Simulation summary

Al(CH3CH(CH2)CH3)(Cp)(ads) → Al(CH3CH(CH2)CH3)(ads) + Cp(ads) on NiAl(100) (Al termination)
functional: harmonic transition-state theory on RPBE//rev-vdW-DF2
remark: an adsorbate's ring lies on the surface, and has nearly left its metal; no saddle, as the path falls straight to the products
log10 k_fwd (s⁻¹) at 200 °C: 11.6
log10 k_fwd (s⁻¹) at 300 °C: 12.0
log10 k_fwd (s⁻¹) at 400 °C: 12.2

4H-SiC (P63mc) doped with manganese to 1.3×10²¹ cm⁻³ (2.78% of the silicon sites), charge-neutral periodic doping, quasicubic site bonded to 4 carbon atoms, cell fixed to the undoped r2SCAN lattice, dopant site symmetry 3m, no spin-orbit interaction
functional: DFT-r2SCAN
remark: not checked against measurements; another form is close in energy, and other methods may prefer it
Mn character at the bottom of the conduction band: 30 %
difference in conduction band edge energy between spin channels (minority minus majority): -0.297 eV

a-In–Ga–Zn–O with cation ratio In:Ga:Zn = 10:1:1, O atom (bonded to 4 In at 2.18 to 2.31 Å), quenched, defect-free, sample ID 5
functional: HSE06 on r²SCAN geometries
remark: such values missed their lab check; a learned potential made the glass
¹⁷O quadrupole coupling constant (C_Q): 3.24 MHz

cleavage of the Si-C bond in SiF3-C6H5 by aqueous OH⁻, a cluster model for as-deposited and plasma-treated low-k dielectrics, 3 added explicit waters, c(etchant) = 1 mol/L, along the associative path
functional: PBE0-D3(BJ)/SMD//B3LYP-D4
remark: this method missed its lab check; no saddle was found, so a constrained structure stands in for it
Gibbs free energy of the first transition state (Si-O bond formation and H transfer) relative to the separated reactants at 25 °C: 33.8 kJ mol⁻¹

diamond (Fd-3m) with Sb on 0.781% of the C sites (1.4×10²¹ cm⁻³), periodic array of neutral dopants, at the undoped r2SCAN lattice, no spin-orbit coupling
functional: TASK on r²SCAN geometries
remark: not checked against measurements
ratio of doped to pristine band group velocity at the Fermi level, with supercell folding corrected for: 0.99
spectral weight of the unfolded band at the Fermi surface: 83 %
antimony admixture in the band at the Fermi energy: 6.0 %
site-projected band weight at the Fermi surface (replaced atom, before doping): 0.8 %

single Mn atom adsorbed on Al(110)
functional: DFT-PBEsol
remark: the same calculation in r2SCAN+rVV10 missed its lab check on barriers; the adatom is metastable, as it's lower once it enters or rearranges the surface
minimum activation energy for surface diffusion by hopping: 0.550 eV
E_a for hopping along the second-fastest diffusion direction: 1.505 eV
activation barrier for atomic exchange between the adatom and the surface layer: 0.329 eV

third activated complex of the reaction in which H3PO4 splits the silicon–oxygen bond of Si(OSiH3)(OH)2-OSiH3 (a cluster mimicking SiO2) in aqueous solution, 1 further explicit water, etchant at 1 mol/L, associative path; at this point: Si-O breaks
functional: ωB97M-V/SMD//B3LYP-D4
Wiberg bond order between the central Si and the leaving O: 0.21
intrinsic atomic orbital (IAO) charge on the Si center: 1.91 e
IAO-derived partial atomic charge on the O being displaced: -0.87 e

gas-phase dissociative ionization e⁻ + MnCp(CO)(SMe2) → MnCp(CO)⁺ + Me2S + 2 e⁻
functional: r²SCAN-D4//ωB97X-D3(BJ)
remark: not checked against measurements
thermochemical reaction threshold ΔE(0 K): 7.51 eV

As-substituted InGaZnO4 (R3m, 11.1% of the Zn sublattice, 1.4×10²¹ cm⁻³), Ga/Zn layered crystal (distinct Ga and Zn layers), neutral dopant superlattice, pristine r2SCAN lattice constants, dopant site symmetry 1, without spin-orbit coupling
functional: TASK on r²SCAN geometries
remark: not checked against measurements; another form is close in energy, and other methods may prefer it
ratio of doped to pristine band group velocity at the Fermi level, with supercell folding corrected for: 0.95
spectral weight of the unfolded band at the Fermi surface: 88 %
arsenic admixture in the band at the Fermi energy: 1.5 %
site-projected band weight at the Fermi surface (replaced atom, before doping): 0.8 %

a-In–Ga–Zn–O with cation ratio In:Ga:Zn = 3:1:2, In atom (bonded to 4 O and 1 H; to 5 O without the defect; 1.75 Å from the defect) at interstitial H (charge -1; as H on metal; nearest metals Zn at 1.7 Å, In at 1.8 Å, In at 2.8 Å, In at 2.8 Å and Ga at 3.4 Å)
functional: LAK on r²SCAN geometries
remark: such values missed their lab check, which had only other elements; a learned potential made the glass; usually not the lowest form at this charge
¹¹⁵In NMR quadrupolar coupling parameter C_Q: -291 MHz

a-In–Ga–Zn–O with cation ratio In:Ga:Zn = 1:4:1, O atom (bonded to 1 In and 3 Ga; 3.32 Å from the defect) at interstitial H (charge +1; as a hydroxyl; nearest metals Zn at 2.5 Å, Ga at 2.5 Å, Ga at 2.6 Å, Zn at 2.6 Å and Ga at 2.7 Å)
functional: DFT-r2SCAN
remark: such values missed their lab check; a learned potential made the glass
¹⁷O quadrupole coupling constant (C_Q): 4.02 MHz
η_Q: 0.59

the aqueous cleavage of the Si-O bond of Si(CH3)(OH)2-OSiH3 (a cluster model of a low-k organosilicate) by OH⁻, no further explicit waters, etchant at 1 mol/L, associative path
functional: DLPNO-CCSD(T)/CBS//B3LYP-D4 plus ωB97M-V/SMD solvation
remark: this method missed its lab check; with so few waters the barrier may be far off
maximum Gibbs energy rise from the reactants or any minimum to a later transition state at 25 °C: 60.1 kJ mol⁻¹
decadic logarithm of the Eyring–Polanyi rate per bond in s⁻¹ at 25 °C with etchant at 1 mol dm⁻³: 2.3